Computed values

Formula; Symmetry; Theory; Highest Mn on-site moment magnitude within atom-centered spheres [μB]
triclinic NaLi₂MnBr₆; No. 1; HSE06; 4.00